Calculated properties

GeO8P2Sr [C2/c, monoclinic], substitutional silicon impurity at the phosphorus site, site fraction 1/8
functional: HSE06
calculated largest gap near EF: 4.572 eV
calculated energy gap between occupied and unoccupied states: 1.871 eV
net spin magnetisation per cell: 1 μ_B
largest on-site spin moment: 0.705 μ_B

(110)-oriented GaGeMn2 surface [I4mm, tetragonal], 7.7 Å thick film
functional: SCAN+rVV10
remark: doubtful: it includes the strain energy of another functional's geometry
surface energy σ: 1.3 J m⁻²

(11-20)-oriented AuC2CuV4 surface [P-6m2, hexagonal], 7.2 Å thick film
functional: HSE06
work function Φ: 3.9 eV

HfN3Y2 [I4/mmm, tetragonal]
functional: HSE06
remark: doubtful: it includes the strain energy of another functional's geometry
E_f: -1.8 eV per atom

(11-20)-oriented AgAl2Cu4Ni surface [R3m, rhombohedral], 4.1 Å thick film
functional: HSE06
work function Φ: 4.4 eV

Cd3Zn2S2Se3 [R3m], (11-20) surface, 8.2 Å film
functional: PBEsol+D3(BJ)
IP: 5.9 eV

VWGeSi3 [P4mm], (110) surface, 9.0 Å film
functional: r²SCAN+SOC
remark: doubtful: it includes the strain energy of another functional's geometry
surface energy σ: 2.2 J m⁻²

ordered In0.75Ga0.25Te0.5Se0.5 [R3m, rhombohedral], neutral antisite selenium on the tellurium sublattice (site 1 of 2), 32-atom supercell
functional: r²SCAN+D3(BJ)
average outward relaxation of the first-neighbor shell around the defect: -0.054 Å
maximum host-atom displacement Δr_max: 0.054 Å

H6RuSr2 [Fm-3m, cubic]
functional: WC
bulk elastic modulus: 54 GPa

CN5NbW5 [Pm, monoclinic]
functional: PET-MAD-S 1.6 (machine-learned potential)
bulk elastic modulus: 309 GPa

B4FeHf [Cmmm, orthorhombic], neutral carbon interstitial, 24-atom supercell
functional: r²SCAN
maximum host-atom displacement Δr_max: 0.264 Å

O6Pd2SeTe [Cm, monoclinic]
functional: rVV10
isotropic shear modulus μ (Hill approximation): 18.32 GPa
Young's modulus E in the Hill approximation: 46.60 GPa
ω_max(Γ) of the simulation cell: 712.3 1/cm
Voigt-Reuss-Hill Poisson ratio ν_VRH: 0.272